First-principles data

PBEsol gives NiC6 in P6/mmm a calculated band-gap energy of 0.00 eV. PBE gives ScInN2 in C2/m, No. 12 (+1.6% (001) biaxial strain, out-of-plane dimension fixed) a calculated band-gap energy of 1.20 eV. HSEsol gives vanadium trifluoride oxide in P21/c, No. 14 a calculated band-gap energy of 5.18 eV. r²SCAN+D3(BJ)-ATM predicts that CsCl-type thorium monoarsenide has a calculated band-gap energy of 0.00 eV. RPBE gives an isolated sheet of Sn3ICl5 a calculated band-gap energy of 2.50 eV. PBE0@PBE predicts that GaY5N6 in P-6m2, No. 187 has a calculated band-gap energy of 2.62 eV. HSE06 gives YSc4InN6 in Cm, No. 8 a calculated band-gap energy of 1.49 eV. HSEsol gives GeTiO3 in Pm-3m, No. 221 a calculated band-gap energy of 3.11 eV.